Formula	Case	Functional	Remark	Result
methyl-terminated amorphous SiO2 with residual OH (2.8 Si-CH3 and 1.4 OH per nm²), a model of SiOCH	bis(ethylcyclopentadienyl)ruthenium adsorbed on a full inhibitor layer of methanesulfonic acid (bound by MeSO3H + OH* → CH3SO3* + H2O; 0.7 per nm²), 10 Pa gas pressure, 1.45 nm² cell	transition-state theory on HSE06-D3(BJ)//r2SCAN+rVV10	not checked against measurements; one patch of a glass that a learned potential made; the slab may have a lower form; with estimated vibrations	log10 of the equilibrium fractional coverage by the intact molecule, ignoring reactions (250 °C) -7.8
bare W(110)	HfCl4 adsorbed on a full inhibitor layer of methanethiol (bound by MeSH → CH3S* + ½ H2; 8.1 per nm²), 1.48 nm² cell, gas at 10 Pa	transition-state theory on rev-vdW-DF2//r2SCAN+rVV10	not checked against measurements; with estimated vibrations	log10 of the equilibrium fractional coverage by the intact molecule, ignoring reactions (250 °C) -9.7
amorphous Si3N4 with surface densities of 4.3 NH2 and 4.3 NH per nm²	tricarbonyl(2,3-dimethylbutadiene)ruthenium adsorbed on a full inhibitor layer of butanal (bound by butanal → C4H8O*; 0.9 per nm²), 10 Pa gas pressure, 1.16 nm² cell	transition-state theory on ωB97M-V//r2SCAN+rVV10	not checked against measurements; one patch of a glass that a learned potential made; the slab has a lower form; with estimated vibrations	log10 of the equilibrium fractional coverage by the intact molecule, ignoring reactions (250 °C) -7.1
bare copper(111)	MoCl5 adsorbed on a full inhibitor layer of butanethiol (bound by BuSH → C4H9S* + ½ H2; 6.1 per nm²), less one molecule per cell,, 10 Pa gas pressure, 1.48 nm² cell	transition-state theory on rev-vdW-DF2//r2SCAN+rVV10	not checked against measurements; each molecule is taken to wait as the bound ion; it binds more strongly between the inhibitors; the adsorbed precursor is ionized, so this holds only at about one per cell; with estimated vibrations	log10 of the equilibrium fractional coverage by the intact molecule, ignoring reactions (400 °C) -3.5